A neutral aluminum-on-arsenic antisite in tetragonal ordered Ga0.25Al0.75As0.5Sb0.5 [P-4m2, no. 115] (32-atom cell, chemical potentials of the pure elements) was studied in r²SCAN+SOC (remark: doubtful: it includes the strain energy of another functional's geometry), where its ΔE_f equals 3.56 eV.
Within PET-OMat-S (machine-learned potential), monoclinic ordered Zn0.5Hg0.5Se0.25Te0.75 [Cm, no. 8] is found to have a volume of 31.7 Å^3/atom.
orthorhombic calcium lanthanum silver telluride CaLaAgTe3 [Cmcm, no. 63] was studied in hybrid DFT (HSE06), where its theoretical bandgap energy equals 1.51 eV.
Within hybrid DFT (HSE06), Ga substituting for Sn in BeSnPAs [I212121] (1 in 8) (remark: doubtful: it includes the strain energy of another functional's geometry) is found to have a substitution energy of 0.23 eV.
Within DFT (LDA), a (001)-oriented surface of tetragonal scandium cobalt tin germanide ScCo4Sn2Ge4 [I-42m, no. 121] (t_film = 12.4 Å) is found to have a theoretical bandgap energy of 0.00 eV.
Ti2Co3Ir [Pmn21] was studied in DFT-PBEsol, where its volume equals 12.3 Å^3/atom.
Within DFT (LDA), a (110)-oriented surface of cubic cesium rubidium iron fluoride Cs2RbFeF6 [Fm-3m, no. 225] (t_film = 6.5 Å) (remark: doubtful: it includes the strain energy of another functional's geometry) is found to have a surface energy σ of 0.35 J/m2.
The (11-20) surface of MgHg3ZnTe5 [R3m] (4.5 Å film) was studied in DFT-PBEsol, where its electron affinity (EA) equals 3.55 eV.